Formula, Theory, Remark, Distance to the nearest Ti atom (at its lowest site) [Å], Height above the clean surface's outermost atom (at its lowest site) [Å], Magnitude of its Hirshfeld spin moment (at its lowest site) [μB]
single W adatom on 1.5% biaxially tensile-strained Ti(0001), PBEsol, functionals disagree on its spin, 2.37, 1.54, 0.01